{"compound": "hexagonal InGaO3", "space_group": "P63/mmc", "system": "at 3 GPa", "method": "PET-OMAD-S+D3(BJ) (machine-learned potential)", "remark": "without LO-TO splitting", "highest zone-center phonon frequency [cm-1]": 676}